formula & symmetry & system & functional & result \\
\hline
ε1-Cu₃Ge & Pmmn, orthorhombic & - & HSE06 hybrid DFT & V/N 12.8 Å3/atom \\
Hf₄PbGeAs₆ & I-42m, tetragonal & - & HISS & V/N 19.5 Å3/atom \\
AgCd₂AlS₄ & I-42m, tetragonal & - & r2SCAN meta-GGA & static dielectric constant ε_0 8.5 \\
Ag₂SiTe₃ & Imm2, orthorhombic & - & HSE06 hybrid DFT & computed E_gap 0.00 eV \\
TaNbWMo & I4/mmm, tetragonal & - & DFT (PBEsol) & V/N 16.4 Å3/atom \\
HfFeIrIn & F-43m, cubic & +1.2% biaxial strain in the (110) plane & AM05 & computed E_gap 0.00 eV \\
TaMn₂ & I4/mmm, tetragonal & - & HSE12+SOC & computed E_gap 0.00 eV \\
MnP-type PtGe & Pnma, orthorhombic & -0.75% biaxial strain in the (100) plane & SevenNet-0 (machine-learned potential) & strain energy 0.500 meV per atom; average of the two in-plane principal stresses (tension taken as positive) -0.649 GPa \\
Ga₄P₂AsSb & P3m1, trigonal & - & r2SCAN meta-GGA & ΔH_f -0.36 eV atom⁻¹ \\
TiSnTaSe₆ & P3m1, trigonal & +2% biaxial strain in the (10-10) plane & r2SCAN+D3(BJ) & lattice parameter c 18.87 angstrom; crystallographic density D_x 6.266 g cm⁻³; avg. NN distance r_NN 2.610 angstrom; shortest Ta nearest-neighbour distance 2.614 angstrom; longest Ta–neighbour distance in the first coordination sphere 2.631 angstrom; out-of-plane strain ε_⊥ for the (10-10) orientation -0.653 % \\
Cs₃CdH₅ & I4/mcm, tetragonal & - & mBEEF & ΔH_f -0.28 eV atom⁻¹ \\
CdZr₃N & Pmmm, orthorhombic & - & MACE-MPA-0 (machine-learned potential) & Voigt–Reuss–Hill shear modulus 44.77 GPa; VRH-averaged elastic modulus E 117.5 GPa; Poisson's ratio from the Hill-averaged bulk and shear moduli 0.312; v_L (polycrystal) 4.813 km/s; transverse wave speed c_T in a polycrystalline solid 2.514 km/s; Debye temperature derived from elastic moduli 315.2 K \\
ScPd₂Mg₂ & P-3m1, trigonal & - & revTPSS & ΔH_f -0.53 eV atom⁻¹ \\
AlAsO₄ & I4₁md, tetragonal & - & r2SCAN meta-GGA & hole effective mass (harmonic mean over directions) 1.352 m_e; ΔE (vs. I-4 phase) -12.76 meV per atom \\
Y2PbSnO6 & R-3 & - & DFT (PBEsol) & c33 157.8 GPa; c44 42.11 GPa; Poisson's ratio from the Hill-averaged bulk and shear moduli 0.305; v_L (polycrystal) 5.254 km/s; transverse wave speed c_T in a polycrystalline solid 2.780 km/s; Debye temperature derived from elastic moduli 373.1 K \\
ordered P₂Se₀.₂₅S₀.₇₅ & Cm, monoclinic & - & vdW-DF3-opt2 & V/N 19.9 Å3/atom \\
AlB₄N₃P₂ & Cm, monoclinic & - & DFT-LDA & V/N 8.5 Å3/atom \\
TiPdNiSn & F-43m, cubic & - & DFT (PBEsol) & D(E) averaged from about 0.2 eV below to about 0.2 eV above E_F 0.649 states/eV per atom; mean Fermi speed 3.229 10⁵ m/s; c11 163.6 GPa; c12 171.8 GPa; c44 63.01 GPa; intraband plasma frequency ω_p (isotropic average) 3.555 eV \\
L12 TiAl3 & Pm-3m & - & r2SCAN meta-GGA & D(E) averaged from about 0.2 eV below to about 0.2 eV above E_F 0.552 states/eV per atom; mean Fermi speed 5.416 10⁵ m/s \\
LiPr2O3H & Immm & - & PBEsol+SOC & net magnetization 0.56 μB/atom \\
LaInTe₂ & R3m, rhombohedral & -1% uniaxial strain along [11-20] & r2SCAN meta-GGA & lowest zone-centre optic mode frequency (negative when imaginary) 42.04 cm-1; one-third of the trace of the high-frequency dielectric tensor 9.536; mean long-wavelength refractive index 3.088 \\
MgZn₄S₃Te₂ & R3m, rhombohedral & - & DFT-LDA & ΔH_f -0.70 eV atom⁻¹ \\
Mg2CdZnSeS3 & Pm & - & r2SCAN+D3(BJ)-ATM & one-third of the trace of the high-frequency dielectric tensor 4.715; mean long-wavelength refractive index 2.171 \\
GdVO₄ & P2/c, monoclinic & on the lattice of GdTaO4 & TASK & net magnetization 1.17 μB/atom \\